Simulation summary

formula; symmetry; system; theory; result
Li3ClI2; Imm2; -1.5% equibiaxial strain in (001); r²SCAN; "longest Li bond length in the first coordination shell 2.455 Å; strain component in the direction normal to (001) 2.206 %"
Li3Cs2I5; C2/m; 8 GPa; GGA-PBEsol; "longest Li bond length in the first coordination shell 3.044 Å; change in cell volume -25.92 %"